r2SCAN gives Co9H (No. 166) a largest atomic moment of 1.98 μB, a magnetisation of 1.89 T, a size of the spin polarisation at Fermi level of 66 % and a lead of parallel spins over the best other order of 14 meV per magnetic atom.